Simulation summary

AMSET without the carriers' screening of phonons (r2SCAN's bands fitted to HSE06's, with spin-orbit coupling) predicts that tetragonal thallium indium ditelluride has a fraction of hole scattering due to polar phonons in the pure crystal at room temperature of 97 %, an AMSET peak σS² along the most favorable axis divided by σS² along the least favorable axis at equal p-type doping and 300 K of 3.1, a peak thermoelectric power factor (PF) for holes along the most favorable axis calculated with AMSET at room temperature of 3.5 μW/(cm K²), an AMSET-predicted p-type electrical conductivity at a carrier density of 10¹⁹ cm⁻³ and T = 300 K of 50 S/cm and a μ_p from AMSET at room temperature and 10¹⁹ holes/cm³ of 31 cm² V⁻¹ s⁻¹. AMSET (r2SCAN's bands fitted to HSE06's, with spin-orbit coupling) gives cadmium silicon phosphide chalcopyrite (temperature: 300, bands: hse06, carriers: holes, doping: 19) a fraction of hole scattering due to polar phonons in the pure crystal at room temperature of 93 %, a Fröhlich scattering rate for holes in the pristine material at room temperature of 15.8 per ps and a S (AMSET, p = 10¹⁹ cm⁻³, T = 300 K) of 207 μV K⁻¹. AMSET without the carriers' screening of phonons (r2SCAN's bands fitted to HSE06's, with spin-orbit coupling) predicts that monoclinic Zn2CdTe3 [Cc] has a fraction of hole scattering due to polar phonons in the pure crystal at room temperature of 94 %, an AMSET peak σS² along the most favorable axis divided by σS² along the least favorable axis at equal p-type doping and 300 K of 1.0, a peak thermoelectric power factor (PF) for holes along the most favorable axis calculated with AMSET at room temperature of 7.7 μW/(cm K²), an AMSET-predicted p-type electrical conductivity at a carrier density of 10¹⁹ cm⁻³ and T = 300 K of 77 S/cm and a μ_p from AMSET at room temperature and 10¹⁹ holes/cm³ of 48 cm² V⁻¹ s⁻¹. AMSET without the carriers' screening of phonons (r2SCAN's bands fitted to HSE06's, with spin-orbit coupling) predicts that tetragonal GaBe2CuTe4 [I-42m] has a fraction of hole scattering due to polar phonons in the pure crystal at room temperature of 93 %, an AMSET peak σS² along the most favorable axis divided by σS² along the least favorable axis at equal p-type doping and 300 K of 1.0, a peak thermoelectric power factor (PF) for holes along the most favorable axis calculated with AMSET at room temperature of 12.3 μW/(cm K²), an AMSET-predicted p-type electrical conductivity at a carrier density of 10¹⁹ cm⁻³ and T = 300 K of 185 S/cm and a μ_p from AMSET at room temperature and 10¹⁹ holes/cm³ of 116 cm² V⁻¹ s⁻¹. DFT (r2SCAN) predicts that hexagonal aluminum monosulfide (AlS) [P63/mmc] (temperature: 300, carriers: holes, doping: 19) has a fraction of hole scattering due to polar phonons in the pure crystal at room temperature of 48 %, a Fröhlich scattering rate for holes in the pristine material at room temperature of 28.5 per ps, a deformation potential E_def of the valence band of 4.1 eV and an electronic dielectric constant supplied to AMSET of 5.4. AMSET without the carriers' screening of phonons (r2SCAN's bands fitted to HSE06's, with spin-orbit coupling) predicts that CaSc2Te4 [P2/m] has a fraction of hole scattering due to polar phonons in the pure crystal at room temperature of 98 %, an AMSET peak σS² along the most favorable axis divided by σS² along the least favorable axis at equal p-type doping and 300 K of 4.8, a peak thermoelectric power factor (PF) for holes along the most favorable axis calculated with AMSET at room temperature of 4.7 μW/(cm K²), an AMSET-predicted p-type electrical conductivity at a carrier density of 10¹⁹ cm⁻³ and T = 300 K of 139 S/cm and a μ_p from AMSET at room temperature and 10¹⁹ holes/cm³ of 87 cm² V⁻¹ s⁻¹. AMSET without the carriers' screening of phonons (r2SCAN's bands fitted to HSE06's, with spin-orbit coupling) gives orthorhombic Sc2SrS4 [Pnma] a fraction of hole scattering due to polar phonons in the pure crystal at room temperature of 99 %, an AMSET peak σS² along the most favorable axis divided by σS² along the least favorable axis at equal p-type doping and 300 K of 3.7, a peak thermoelectric power factor (PF) for holes along the most favorable axis calculated with AMSET at room temperature of 4.1 μW/(cm K²), an AMSET-predicted p-type electrical conductivity at a carrier density of 10¹⁹ cm⁻³ and T = 300 K of 33 S/cm and a μ_p from AMSET at room temperature and 10¹⁹ holes/cm³ of 21 cm² V⁻¹ s⁻¹. AMSET without the carriers' screening of phonons (r2SCAN's bands fitted to HSE06's, with spin-orbit coupling) predicts that orthorhombic AlCdON [Pmc21] has a fraction of hole scattering due to polar phonons in the pure crystal at room temperature of 68 %, an AMSET peak σS² along the most favorable axis divided by σS² along the least favorable axis at equal p-type doping and 300 K of 3.3, a peak thermoelectric power factor (PF) for holes along the most favorable axis calculated with AMSET at room temperature of 7.8 μW/(cm K²), an AMSET-predicted p-type electrical conductivity at a carrier density of 10¹⁹ cm⁻³ and T = 300 K of 20 S/cm and a μ_p from AMSET at room temperature and 10¹⁹ holes/cm³ of 12 cm² V⁻¹ s⁻¹.